Computed values

We ran r2SCAN meta-GGA on an O atom (bonded to 2 In and 2 Zn at 2.03 to 2.29 Å) in reduced-density amorphous InGaZnO4 (ρ = 5.24 g cm⁻³) (non-defective cell, melt-quench realization 5) (remark: such values missed their lab check; a learned potential made the glass) and found that its C_Q(¹⁷O) is -1.91 MHz and its asymmetry parameter of the nuclear quadrupole interaction is 0.83.